DFT results

r²SCAN+rVV10 predicts that a bilayer of WSSe (Se-W-S from the bottom) on MoSSe (Se-Mo-S from the bottom) with its upper layer shifted 1/6 of the cell's long diagonal from AbA AcA stacking (sites lettered from the bottom, anions in capitals, strained to a common lattice, AbA BaB is at 1/3) (remark: not checked against measurements) has a relative energy with respect to AbA BaB stacking of 44.94 meV per unit cell, an interlayer spacing d (between the facing atomic planes) of 3.518 Å and a potential step ΔV (upper minus lower vacuum) of -1373.0 mV.

DD-r²SCAN gives a Fe dopant on a Si site in zinc-blende Si0.5Ge0.5 (F-43m) (ordered-alloy cell, N↑ − N↓ equivalent to 5 μB with defect charge -1 and 4 μB with defect charge -2) an E(2−/−) - E_VBM of 1.02 eV and an E_CBM - E(2−/−) of 0.08 eV.

RPBE//rev-vdW-DF2 gives Ir(CF3C(O)CC(CF3)O)(CO)2 adsorbed on Ir(211) (remark: the same calculation in rev-vdW-DF2 missed its lab check; some starts fell apart, so it may be short-lived) a formation energy referenced to solid Ir and gas-phase CH4, H2O, HF and H2 of 14.43 eV.

PBEsol gives the band of the rock of CH3 bonded to Si (mixed with the antisymmetric Si-C stretch of CH3 bonded to Si; the 3rd highest in wavenumber of 3 such; one mode per cell) at the reacting site after the step O-H* + SiMe3(NMe2) → O-SiMe2(NMe2)* + CH4 on amorphous SiO2 slab bearing 4.1 OH per square nanometer of surface (simulation cell of 1.5 nm²) (remark: not checked against measurements; one small patch, and a learned potential made the glass; the product may have lower forms; rough, from few k-points) an infrared band strength per cell, summed over the two in-plane axes of 65 km/mol.

HSE06 gives W at an interstitial site in baddeleyite-type HfO2 (charge -3, spin 1/2, about C1 symmetry, nucleus: Hf with 7 O at 2.10 to 2.27 Å and 1 W at 2.57 Å, 2.57 Å from the atom with the most spin) (remark: hardly checked against measurements for such a metal; this charge is never the stable one; the isotropic part lacks core polarization) a hafnium-177 hyperfine interaction tensor eigenvalue closest to zero of 33.0 MHz, a ¹⁷⁷Hf A-tensor eigenvalue of intermediate magnitude of 39.2 MHz and a ¹⁷⁷Hf HFC principal value Aii (greatest in magnitude) of 55.5 MHz.

LDA on r²SCAN+rVV10 geometries gives ferroelectric t-BaTiO3(001) (P4mm) between (001)-oriented platinum plates with no voltage across them (monodomain ferroelectric of 17 cation planes with BaO terminations, biaxially strained by -2%, fcc platinum epitaxially strained to it, atomically sharp interfaces) (remark: the same calculation in HSE06 missed its lab check; a band edge may be pinned at the Fermi level) an electron Schottky barrier height with polarization pointing away from the interface of 0.24 eV, an electron barrier Φe at the interface with positive bound polarization charge of 0.63 eV, a p-type Schottky barrier with polarisation pointing away from the interface of 1.58 eV and a hole barrier Φh at the interface with positive bound polarization charge of 1.19 eV.

r²SCAN+rVV10 predicts that the perovskite phase of TbScO3 (Pnma (No. 62), unstressed, pseudo-cubic axes ordered a ≤ b ≤ c) (remark: not checked against measurements) has a mean octahedron–anion–octahedron bond angle of 140.4 ° and a greatest deviation of any interaxial angle from 90° of 3.0 °.

LAK on r²SCAN geometries predicts that an In atom (neighbours O at 2.09, 2.17, 2.25, 2.26 and 2.50 Å; nearest metal Zn at 3.22 Å; 2.15 Å from the defect) with the most spin in its sphere at an O vacancy holding one H (charge 0; as H on metal; the missing O was bonded to 2 In, 1 Ga and 1 Zn; nearest metals In at 1.9 Å, In at 2.1 Å, Zn at 2.2 Å, Ga at 3.3 Å and Ga at 3.4 Å) in non-crystalline InGaZnO4 (remark: not checked against measurements; a learned potential made the glass; it may ionize in a larger cell; the isotropic part lacks core polarization; this form is never the stable one in HSE06) has a ¹¹⁵In Fermi contact hyperfine coupling of 3643 MHz, a smallest-magnitude eigenvalue of the In-115 hyperfine matrix of 3558 MHz, a principal value of A(¹¹⁵In) with the second-largest magnitude of 3558 MHz and a largest-magnitude principal value of the ¹¹⁵In hyperfine tensor of 3812 MHz.

RPBE on r²SCAN geometries gives V solute atom at an Ti lattice site near the I2 SF on (0001) of hexagonal Ti (P63/mmc) (remark: not checked against measurements; this method finds another magnetic state) an E_seg at the site nearest the fault plane, negative for binding of -0.086 eV.

r²SCAN-D4//rev-vdW-DF2 predicts that the sublimation Ga2(OSiMe3)2Cl4(s) → Ga2(OSiMe3)2Cl4(g) (molecular crystal, space group P21/c, 2 formula units per primitive cell, hypothetical packing copied from the Al analogue) (remark: the same calculation in rev-vdW-DF2 missed its lab check on differences between like compounds) has an energy of sublimation in the static-lattice approximation of 98.7 kJ/mol, an enthalpy change on sublimation at 298 K of 94.0 kJ/mol and a D4 vdW part of the vibrationless sublimation energy of 66.7 kJ/mol.

r²SCAN-D4/SMD//B3LYP-D4 with 12 explicit outer waters predicts that the formation of neutral [Al(C4H3O6)(H2O)3] plus H2O and H⁺ from the [Al(C4H4O6)(H2O)4]⁺ cation in water (ligand, in any protonation state: L-tartrate) (remark: the same calculation in ωB97M-V/SMD missed its lab check; the method's mean absolute error on like measurements is 2.6 log units) has an acid dissociation constant (pKa) at 25 °C of 1.0.

r²SCAN ΔSCF on r²SCAN+rVV10 geometries gives a Cl atom (bonded to Si; one of 2 alike) of intact adsorbed SiCl4 on clean RuAl(110) (at a coverage of 1.00/nm²) (remark: its lab check passed, but had no case like this; at best metastable, as a reacted form is lower; a charge-transfer final state, so the main line may lie higher) a Cl 2p3/2 core-level binding energy relative to EF (calibrated against one experimental peak) of 200.88 eV.